Task: estimate the r²SCAN+rVV10 and r²SCAN result for ordered AlSb0.5P0.5 [I-42d, no. 122].
Answer: Raman shift of the strongest line 324 cm⁻¹, % of total integrated Raman intensity in the dominant peak 61, scattering efficiency of the strongest Raman line 2800 ×10⁻⁹ per cm per sr, total Raman scattering efficiency S 4600 ×10⁻⁹ per cm per sr and average electronic dielectric constant 9.05

Q: What does r2SCAN give for TaMg2N3 [C2/c, no. 15]?
A: The calculated bandgap is 2.00 eV.

Task: estimate the HSE06 + spin-orbit coupling result for negative charge carriers (e⁻) in cubic vacancy-ordered double perovskite rubidium hexaiodostannate.
Answer: Seebeck coefficient S at T = 300 K and doping concentration 1e+18 cm⁻³ -320 uV/K, Seebeck coefficient S at T = 300 K and doping concentration 1e+19 cm⁻³ -142 uV/K and Seebeck coefficient S at T = 300 K and doping concentration 1e+20 cm⁻³ -40 uV/K

Q: What does r²SCAN + spin-orbit coupling give for negative charge carriers (e⁻) in BaH2SiP4O14 [P-1, no. 2]?
A: The peak relaxation-time-normalized power factor at 300 K is 3.0 ×10¹⁰ W/(m K² s), the peak relaxation-time-normalized power factor at 600 K is 8.3 ×10¹⁰ W/(m K² s) and the peak relaxation-time-normalized power factor at 900 K is 14 ×10¹⁰ W/(m K² s).